Simulation summary

| crystal | system | method | remark | initial-state O 1s binding energy relative to the average for oxygen in the defect-free film [eV] | O 1s binding energy shift in the initial-state approximation, relative to the same atom without the defect [eV] |
|---|---|---|---|---|---|
| low-density a-InGaZnO$_4$ (ρ = 4.75 g/cm³) | O atom (bonded to 1 In and 2 Zn; 3.90 Å from the defect) at interstitial H (charge -1; as H on metal; nearest metals Zn at 1.6 Å, In at 2.5 Å, Zn at 2.7 Å, Zn at 3.0 Å and In at 3.1 Å) | r²SCAN | not checked against measurements; a learned potential made the glass; usually not the lowest form at this charge; includes a lasting rearrangement of the glass; without the cell's charged background, about 0.2 eV higher per unit of positive charge; with the core hole its sign may differ | -0.70 | -0.26 |